transition-state theory on rev-vdW-DF2//r²SCAN+rVV10 run on W(110) + (2×1)-O(3-fold hollow) at θ = 1/2, MoO2Cl2 adsorbed on a full inhibitor layer of (dimethylamino)trimethylsilane (bound by SiMe3(NMe2) → SiC3H9* + C2H6N*; 1.2 per nm²), A = 1.70 nm², P = 10 Pa (remark: not checked against measurements; with estimated vibrations) finished: log10 of the fractional coverage of physisorbed or chemisorbed intact molecules in equilibrium with the gas at 400 °C, not counting reactions = -1.8
transition-state theory on optB88-vdW//r²SCAN+rVV10 run on clean TiN (100) facet, Si2Cl6 adsorbed on a full inhibitor layer of aniline (bound by aniline → C6H6N* + ½ H2; 4.5 per nm²), less one molecule per cell,, A = 1.78 nm², P = 10 Pa (remark: not checked against measurements; it binds more strongly between the inhibitors; rates may be too high at low temperature; with estimated vibrations) finished: log10 of the fractional coverage of physisorbed or chemisorbed intact molecules in equilibrium with the gas at 400 °C, not counting reactions = -8.4
transition-state theory on ωB97M-V//r²SCAN+rVV10 run on HfO₂(1̄11) (monoclinic, hydroxylated, terminal OH 2.3/nm², bridging OH 2.3/nm²), HfCl4 adsorbed on a full inhibitor layer of aniline (bound by aniline + OH* → C6H6N* + H2O; 4.6 per nm²), A = 1.31 nm², P = 10 Pa (remark: not checked against measurements; with estimated vibrations) finished: log10 of the fractional coverage of physisorbed or chemisorbed intact molecules in equilibrium with the gas at 250 °C, not counting reactions = -9.2
transition-state theory on r²SCAN+rVV10 run on clean Cu(111), (2,4-dimethylpentadienyl)(ethylcyclopentadienyl)ruthenium adsorbed on a full inhibitor layer of butanethiol (bound by BuSH → C4H9S* + ½ H2; 6.1 per nm²), A = 1.48 nm², P = 10 Pa (remark: not checked against measurements; with estimated vibrations) finished: log10 of the fractional coverage of physisorbed or chemisorbed intact molecules in equilibrium with the gas at 250 °C, not counting reactions = -11.8
transition-state theory on r²SCAN+rVV10 run on clean Ru(0001), bis(ethylcyclopentadienyl)ruthenium adsorbed on a full inhibitor layer of (diethylamino)trimethylsilane (bound by SiMe3(NEt2) → SiC7H18N* + ½ H2; 1.9 per nm²), less one molecule per cell,, A = 1.57 nm², P = 10 Pa (remark: not checked against measurements; the inhibitors move aside, over an unknown barrier; with estimated vibrations) finished: log10 of the fractional coverage of physisorbed or chemisorbed intact molecules in equilibrium with the gas at 250 °C, not counting reactions = 0.0
transition-state theory on optB88-vdW//r²SCAN+rVV10 run on non-crystalline SiO₂ with 4.1 surface OH groups per square nanometer, MoO2Cl2 adsorbed on a full inhibitor layer of (dimethylamino)dimethyl(3,3,3-trifluoropropyl)silane (bound by SiMe2(C2H4CF3)(NMe2) + H* → SiC5H10F3* + C2H7N; 2.1 per nm²), less one molecule per cell,, A = 1.45 nm², P = 10 Pa (remark: not checked against measurements; one patch of a glass that a learned potential made; the slab has a lower form; with estimated vibrations) finished: log10 of the fractional coverage of physisorbed or chemisorbed intact molecules in equilibrium with the gas at 400 °C, not counting reactions = -8.3
transition-state theory on r²SCAN+rVV10 run on amorphous MoO3 with 4.1 OH per nm² (a model of molybdenum's native oxide), HfCl4 adsorbed on a full inhibitor layer of pyridine (bound by pyridine → C5H4N* + H*; 2.0 per nm²), 1.46 nm² cell, gas at 10 Pa (remark: not checked against measurements; its electronic state is in doubt; one patch of a glass that a learned potential made; with estimated vibrations) finished: log10 of the fractional coverage of physisorbed or chemisorbed intact molecules in equilibrium with the gas at 250 °C, not counting reactions = 0.0
transition-state theory on rev-vdW-DF2//r²SCAN+rVV10 run on amorphous Si₃N₄ film surface with NH₂ and NH site densities of 4.3 and 4.3 nm⁻², respectively, tetrakis(dimethylamido)hafnium adsorbed on a full inhibitor layer of benzoic acid (bound by PhCOOH + NH2* → C7H5O2* + NH3; 4.3 per nm²), less one molecule per cell,, A = 1.16 nm², P = 10 Pa (remark: not checked against measurements; one patch of a glass that a learned potential made; the slab has a lower form; with estimated vibrations) finished: log10 of the fractional coverage of physisorbed or chemisorbed intact molecules in equilibrium with the gas at 250 °C, not counting reactions = -9.8